Computed values

DFT-HSE06 predicts that trigonal Cr2WO6 (P-31m, no. 162) has a calculated bandgap of 2.91 eV. DFT-r2SCAN predicts that monoclinic ZrCu (Cm, no. 8) has a formation energy per atom of -0.14 eV atom⁻¹.